Compound & Space group & Case & Functional & Remark & Result \\
\hline
orthorhombic ordered Hg$_{0.75}$Zn$_{0.25}$S$_{0.5}$Se$_{0.5}$ & Cmm2 & under uniaxial strain of -3% in the [100] direction, other dimensions fixed & mBEEF & doubtful: the gap is so narrow that the bands may be crossed or inverted & computed electronic band gap 0.1 eV \\
rhombohedral In$_{2}$AsPO$_{6}$ & R3m & - & r²SCAN+rVV10 & doubtful: it includes the strain energy of another functional's geometry & ΔE$_{f}$ -1.7 eV per atom \\
orthorhombic BeMg$_{2}$SeTe$_{2}$ & Imm2 & (010) biaxial strain, ε = -2.4% & DFT-HSE06 & - & computed min. direct gap 2.229 eV; median optical transition energy E$_{med}$ 6.328 eV; E(ε) − E(0) 7.987 meV atom⁻¹; avg. in-plane stress (+ = tension) -1.960 GPa \\
monoclinic Co-Pt-Ni compound CoPt$_{2}$Ni$_{8}$ & C2/m & (010) biaxial strain, ε = -0.5% & DFT-PBEsol & - & length of lattice vector a 12.74 Å; b-axis lattice constant 3.604 Å; c 5.636 Å; calculated density 12.27 g/cm3; mean NN distance 2.429 Å; minimum first-shell coordination distance d$_{min}$ of Co 2.426 Å \\
rhombohedral Ir-Ru compound IrRu$_{6}$ & R$\bar{3}$m & - & SevenNet-l3i5 (machine-learned potential) & - & ΔE$_{f}$ 0.1 eV per atom \\
tetragonal PtTiGeSi & P4mm & - & DFT-r2SCAN & - & ΔE$_{f}$ -0.4 eV per atom \\
B5NAs2Sb2 & R3m & - & DFT-PBEsol & - & V/N 14 Å^3/atom \\
Mo2VSe4Te2 & P3m1 & - & optPBE-vdW & - & magnetic moment per atom 0.1 μB per atom \\